r²SCAN run on ZnAl2B2ON4 in P21, monoclinic finished: volume = 10.0 Å³ per atom
r²SCAN run on YAlCO in P63mc, hexagonal finished: volume = 13.4 Å³ per atom
r2SCAN+U run on IrV2O6 in P-31m, trigonal finished: volume = 9.8 Å³ per atom
r²SCAN run on CuSiO3 in Pmma finished: spin polarisation of a current along its best direction = 0.00 %, largest altermagnetic splitting = 0.00 eV, mean altermagnetic splitting = 0.000 eV, lead of the best altermagnetic order over the best other = -0.6 meV per magnetic atom